Simulation summary

a Ga vacancy with added H near the interface of amorphous Al2O3 on amorphous InGaZnO4 (2.2 Å into the amorphous InGaZnO4 from interface 1) was studied in TASK (remark: one site in one model; a metastable level in HSE06; the passivant doesn't stay bonded at the defect; includes a wider rearrangement of the stack; an unsure charge correction; its depth differs with its charge; the same calculation in HSE06 missed its lab check), where its ε(0/-1) − E$_{VBM}$, a-InGaZnO$_{4}$ equals 1.00 eV. a freestanding (001)-oriented HfO$_{2}$ thin film 6 cation layers thick, cut from the ferroelectric orthorhombic Pca2_1 phase (polar axis c, with 2 HF taken up on each face per 26 Å² cell, faces named by its polarization as cut) was studied in PBEsol on r2SCAN+rVV10 geometries (remark: not checked against measurements; the film left that phase as it relaxed, and what it became depends on the search; sensitive to the arrangement of H), where its ΔE$_{vac}$ (P+ surface minus P− surface) equals 0.34 eV. CF4 adsorbed on α-cristobalite SiO2(101) with 4.9 single silanols per nm² (coverage 0.61 per nm², intact) was studied in HSE06-D3//r2SCAN+rVV10 (remark: the same calculation in r2SCAN+rVV10 missed its lab check), where its E$_{ad}$ (negative values indicate attraction to the surface) equals -0.17 eV. Within scalar-relativistic r2SCAN, a neutral Si atom interacting with a neutral Bi atom in vacuum (lowest electronic state found) is found to have an E$_{HOMO}$ at R = 0.6 Å of -3.20 eV, an E$_{HOMO}$ at R = 0.7 Å of -3.28 eV, an E$_{HOMO}$ at R = 0.8 Å of -2.90 eV, an E$_{HOMO}$ at R = 0.9 Å of -3.09 eV, an E$_{HOMO}$ at R = 1 Å of -3.36 eV and an E$_{HOMO}$ at R = 1.1 Å of -3.62 eV. Within ωB97X-D3(BJ), the transition state of the gas-phase reaction RuCp2 + Si(OH)3(Si(OH)3) → Ru(Si(OH)3)Cp + Si(OH)3(cyclo[CHCHCHCHCH]) (singlet path, step 1 of 2; second reactant: a molecular model of an oxygen vacancy, which is an Si-Si bond; surface modeled: silica) is found to have a Ru-C internuclear distance for the bond broken in going from reactants to products of 2.16 Å, a Ru-C MBO (bond broken on reaction) of 1.80, a breaking Si–Si bond length of 2.48 Å, a MBO of the breaking Si–Si bond of 0.64, a Ru–Si distance (bond formed in the reaction) of 2.78 Å and a Mayer bond order of the Ru–Si bond formed in the reaction of 0.37. A free-standing (111) nanofilm (thickness 3.07 nm) of Al$_{3}$Sc (Pm-3m, #221) (13 atomic layers) was studied in DFT-r2SCAN (remark: not checked against measurements), where its formation energy per atom relative to the parent bulk crystal at 0 K equals 0.093 eV atom⁻¹ and its excess energy per unit nominal surface area at 0 K equals 1.34 J m-2. Pentakis(dimethylamido)tantalum adsorbed on a full inhibitor layer of butanethiol (bound by BuSH → C4H9* + S* + ½ H2; 2.7 per nm²), less one molecule per cell, on bare W(110) (1.48 nm² cell) was studied in transition-state theory on rev-vdW-DF2//r2SCAN+rVV10 (remark: not checked against measurements; the inhibitors move aside, over an unknown barrier; with estimated vibrations), where its k$_{B}$ T² d ln k$_{des}$/dT for molecular desorption at 250 °C equals 0.97 eV, its log10[k$_{des}$,mol (s⁻¹)] at 150 °C equals 8.0, its log10[k$_{des}$,mol (s⁻¹)] at 250 °C equals 10.3 and its log10[k$_{des}$,mol (s⁻¹)] at 350 °C equals 11.7. Bis(acetylacetonato)dioxomolybdenum adsorbed on NH$_{2}$/NH$_{3}$-terminated AlN(0001), with NH$_{2}$ on 3/4 and NH$_{3}$ on 1/4 of the topmost Al atoms (1.00 nm² cell) was studied in transition-state theory on HSE06-D3(BJ)//r2SCAN+rVV10 (remark: not checked against measurements; crowded by its periodic images; the polar slab has an unscreened field), where its k$_{B}$ T² d ln k$_{des}$/dT for molecular desorption at 250 °C equals 0.99 eV, its log10[k$_{des}$,mol (s⁻¹)] at 150 °C equals 7.3, its log10[k$_{des}$,mol (s⁻¹)] at 250 °C equals 9.6, its log10[k$_{des}$,mol (s⁻¹)] at 350 °C equals 11.1 and its log10[k$_{des}$,mol (s⁻¹)] at 450 °C equals 12.2. the aqueous cleavage of the Si-O bond of Si(OSiH3)2(CH3)-OSiH3 (a cluster model of a low-k organosilicate) by water (helped by F⁻) (3 further explicit waters, etchant at 1 mol/L, associative path) was studied in ωB97M-V/C-PCM//B3LYP-D4 (remark: this method missed its lab check), where its ΔG$_{RC}$ relative to isolated reactants (T = 25 °C) equals 38.0 kJ mol⁻¹, its free energy of the Si–O bond-forming transition state TS1 relative to the isolated reactants at 25 °C equals 73.6 kJ mol⁻¹, its Gibbs free energy of the intermediate (adduct) relative to the separated reactants at 25 °C equals 67.8 kJ mol⁻¹, its ΔG(separated reactants → TS2) for Si–O bond cleavage with transfer of hydrogen at 25 °C equals 97.4 kJ mol⁻¹ and its ΔG of the product complex vs. separated reactants (25 °C) equals 27.1 kJ mol⁻¹. Within r2SCAN+rVV10//rev-vdW-DF2, the reaction CH3N(CH3)CH2C(CH3)(O)O* + O* → CH3N(CH3)CHC(CH3)(O)O* + OH* on Cu(111) (remark: not checked against measurements) is found to have a reaction energy for separately adsorbed reactants and products of 0.26 eV. An O atom (of a hydroxyl; neighbours Ga at 2.01 Å (which has 5 O), Ga at 2.07 Å (5 O); H at 0.974 Å; 0.97 Å from the defect) at interstitial H (charge +1; as a hydroxyl; nearest metals Ga at 2.5 Å, Ga at 2.6 Å, Ga at 2.6 Å, Ga at 3.2 Å and Ga at 3.3 Å) in amorphous Ga2O3 was studied in HSE06 on r2SCAN geometries (remark: such values missed their lab check; a learned potential made the glass), where its ¹⁷O quadrupolar coupling constant C_Q equals -5.76 MHz and its η (EFG) equals 0.24. TaCl$_{4}$⁻ formation through loss of neutral CF$_{3}$ in DEA to gaseous Ta(CF$_{3}$)Cl$_{4}$ was studied in PBE0-D3(BJ)//ωB97X-D3(BJ) (remark: not checked against measurements; a ground state's spin is unsure), where its thermochemical threshold at 0 K equals 0.21 eV. the CH$_{3}$C(CH$_{2}$)CH$_{3}$* ⟶ CH$_{3}$C(CH$_{2}$)CH$_{2}$* + H* dissociation on the mixed Ru/Si-terminated (110) facet of RuSi (CsCl type) was studied in rev-vdW-DF2, where its r(C···H) of the scissile bond in the transition structure equals 1.66 Å, its absolute value of the transition-state imaginary frequency, frozen slab equals 794 1/cm, its q$_{Bader}$(ads) at the TS equals -0.21 e and its zero-point energy correction to the forward activation energy equals -0.13 eV. the gas-phase dissociative ionization e⁻ + GaMe2(NH3) → GaMe2⁺ + NH3 + 2 e⁻ was studied in r2SCAN-D4//ωB97X-D3(BJ) (remark: not checked against measurements), where its thermochemical threshold at 0 K equals 6.60 eV. Within r2SCAN+rVV10, a freestanding (111)-oriented cubic Fm-3m ZrO$_{2}$ thin film with a thickness of 5 cation layers (at -3% biaxial strain, bare, held to its symmetry) (remark: not checked against measurements; keeps its phase only while its symmetry is held) is found to have a surface stress f$_{xx}$ (x along the 6.97 Å cell edge, tensile > 0) of 5.90 N/m, an in-plane surface stress normal to the 6.97 Å lattice vector (positive = tensile) of 5.89 N/m and an absolute value of the shear surface stress τ$_{xy}$ with x parallel to the 6.97 Å lattice vector of 0.01 N/m. Pb on Ga's site in wurtzite GaN (P63mc) (net spin 1 μB at charge 0 and 0 μB at charge -1) was studied in DD-r2SCAN + one-dimensional multiphonon theory with HSE06 coupling (remark: such values missed their lab check badly, and real capture can be far faster), where its σ$_{n}$ (direct multiphonon, 300 K, q = 0) equals 7e-14 cm². the gas-phase DEA reaction FeOCl + e⁻ → FeCl⁻ + O was studied in CCSD(T)//ωB97X-D3(BJ) (remark: not checked against measurements; some of this molecule's thresholds have a large triples correction; a ground state's spin is unsure), where its thermochemical threshold at 0 K equals 3.17 eV. Within HSE06-D3//r2SCAN+rVV10, Ge(100)-(2×1) with one Cl on each dimer atom and adsorbed H$_{2}$S (coverage 0.78 per nm², intact) (remark: not checked against measurements) is found to have an E$_{ad}$ (negative values indicate attraction to the surface) of -0.19 eV. Within LAK on r2SCAN geometries, an O atom (bonded to 2 In, 1 Ga and 1 Zn; 3.86 Å from the defect) at an O vacancy (charge +2; the missing O was bonded to 1 In and 3 Zn; nearest metals Zn at 2.0 Å, Zn at 2.1 Å, In at 2.3 Å, Zn at 2.6 Å and In at 3.2 Å) in amorphous InGaZnO$_{4}$ (remark: such values missed their lab check; a learned potential made the glass) is found to have a ¹⁷O quadrupolar coupling constant C_Q of 1.44 MHz. β1-NiZn was studied in DFT-r2SCAN (remark: not checked against measurements), where its PDOS_Ni-s(E$_{F}$)/ΣPDOS(E$_{F}$) equals 13 %, its Ni p contribution to the projected density of states at the Fermi level equals 10 %, its Ni d-state weight in the summed PDOS at E$_{F}$ equals 55 %, its PDOS_Zn-s(E$_{F}$)/ΣPDOS(E$_{F}$) equals 10 %, its Zn p contribution to the projected density of states at the Fermi level equals 10 % and its Zn d-state weight in the summed PDOS at E$_{F}$ equals 2 %. Within DFT-r2SCAN, an O atom (bonded to 1 In, 1 Ga and 1 Zn; to 1 In, 1 Ga and 2 Zn without the defect; 3.92 Å from the defect) at an O vacancy holding two H (charge +2; as one H on metal and a hydroxyl; the missing O was bonded to 3 In; nearest metals In at 1.9 Å, In at 2.1 Å, In at 2.3 Å, In at 3.1 Å and Ga at 3.3 Å) in amorphous InGaZnO_x (In/Ga/Zn molar ratio 2/1/1) (remark: such values missed their lab check; a learned potential made the glass) is found to have a ¹⁷O quadrupolar coupling constant C_Q of 4.84 MHz and a η (EFG) of 0.43. Within DFT-PBEsol, B2 PdAl (Pm-3m, #221) (r2SCAN structure) is found to have an average carrier speed at the Fermi level of 10.7 ×10⁵ m/s. Within rev-vdW-DF2, C2H4 adsorbed on Rh(111) precovered with 6.0 CH3C per nm² (1.01 nm² cell) is found to have a Bader charge on the adsorbate (net) of -0.09 e, a work function shift upon adsorption of -0.13 eV and a harmonic ν$_{max}$ of the adsorbate of 3135 1/cm. Within DFT-PBEsol, ruthenium replacing molybdenum at the pure screw (1/2)⟨111⟩ dislocation in Mo (Im-3m, #229) (Burgers vector 1/2⟨111⟩, line along ⟨111⟩, one defect per 8.1 Å of line) is found to have a shortest interatomic distance to Ru at the core of 2.63 Å, a net charge of Ru at the dislocation core from Löwdin population analysis of 0.11 e, a distance from the dislocation core center to the most stable site of 1.6 Å and a ΔV/V (Voronoi) of its most favorable site in the clean core of 3.3 %. Within B2GP-PLYP-D3(BJ)//ωB97X-D3(BJ), the gas-phase dissociative electron attachment e⁻ + Ti(NMe2)2(OH)2 → Ti(NMe2)2(OH) + OH⁻ (remark: not checked against measurements) is found to have a thermochemical threshold at 0 K of 3.20 eV. AlH3(N(CH3)3) adsorbed on Al-terminated RuAl(100) precovered with 16.7 O per nm² (1.07 nm² cell) was studied in rev-vdW-DF2 (remark: the surface itself rearranges; the layer rearranges into a lower form than its reference; an adsorbed state may be short-lived; it may split as it lands; the layer has a lower arrangement that the search missed), where its Bader charge on the adsorbate (net) equals 0.04 e, its work function shift upon adsorption equals 0.62 eV and its harmonic ν$_{max}$ of the adsorbate equals 3060 1/cm. Cu migration by the vacancy mechanism in Ni (Fm-3m) (path: the lowest for long-range travel, on Ni's site, paired with a vacancy of Ni) was studied in RPBE (remark: a rival form or path lies close; this method missed its lab check), where its volume of migration, defined as +∂E$_{m}$/∂p equals 1.9 Å³, its rate of change of the diffusion barrier with equibiaxial tensile strain in the (111) plane, lowest value over orientations equals -31 meV/%, its rate of change of the diffusion barrier with equibiaxial tensile strain in the (111) plane, highest value over orientations equals -28 meV/%, its lower limit over orientations of the slope of hopping barrier versus tensile strain, uniaxial loading along [100] equals -76 meV/% and its upper limit over orientations of the slope of hopping barrier versus tensile strain, uniaxial loading along [100] equals 33 meV/%. Within r2SCAN+rVV10, NF3 adsorbed on a free sheet of graphene (coverage 0.77 per nm², intact) is found to have a Bader charge on the adsorbate (net, positive for electron loss) of -0.01 e and a Δφ upon adsorption of -0.07 eV. Cu$_{i}$ in 3C-SiC (charge +1) was studied in r2SCAN + T-matrix (remark: not checked against measurements; the defect's scattering is probably a little low; a weak resonance can come from the cell's size), where its frequency of resonant phonon scattering equals 4.8 THz. Within r2SCAN molecular dynamics, one impact of a neutral 35 eV Ar atom on dimerized Si(100) (2×1) with a single Cl chemisorbed on every dimer atom (incident along the normal, aimed at a point 0.1 Å from the highest atom, which is Cl, on a line that passes 0.10 Å from Cl 1.9 Å above the top and 0.67 Å from Si at the top, slab at 0 K, depths below the host's highest atom, negative above it) (remark: one trajectory, not a mean) is found to have a depth of the projectile at t = 1 fs of -5.61 Å, a depth of the projectile at t = 6 fs of -4.96 Å, a depth of the projectile at t = 11 fs of -4.31 Å, a depth of the projectile at t = 16.2 fs of -3.67 Å, a depth of the projectile at t = 21.4 fs of -3.18 Å and a depth of the projectile at t = 26 fs of -2.99 Å. A surface Ru atom (bonded to 9 Ru, and to C of the adsorbate; level with the adsorbate-free surface's top heavy atom) beside intact adsorbed 3-hexyne on clean Ru(0001) surface (coverage 0.99 per nm²) was studied in r2SCAN+rVV10, where its shortest Ru-Ru bond distance equals 2.59 Å, its longest Ru–Ru bond equals 2.75 Å and its Ru–C(ads) bond length equals 2.17 Å. Within r2SCAN-D4/SMD//B3LYP-D4, acid hydrolysis of the B–O bond in the B$_{2}$O$_{3}$ cluster model B(OH)$_{2}$-OB(OH)$_{2}$ by aqueous H$_{3}$O⁺ (3 further explicit waters, etchant at 1 mol/L, associative path) (remark: this method missed its lab check; the change with temperature is unreliable; probably too high, as the hydronium must stay beside the bond) is found to have a log10(k$_{Eyring}$/s⁻¹) per bond at 80 °C with 1 mol/L etchant of 2.5 and a log10(k$_{Eyring}$/s⁻¹) per bond at 160 °C with 1 mol/L etchant of 2.6.